DFT results

According to r²SCAN+rVV10 on rescaled PBEsol geometries, the step running along [1-210] that results from misorientation towards (10-10) on the (10-11) surface of Co (space group P63/mmc) (unreconstructed, terrace ending in a close pair of planes, one layer high, from the vicinal (30-32) surface with terraces 12.5 Å wide, second lowest-energy edge termination in PBEsol, whose least coordinated atom is Co with 6 neighbours) (remark: such dipoles came out smaller than the few measured ones) has a step dipole moment per repeat unit (positive when it reduces the work function) of 0.202 D.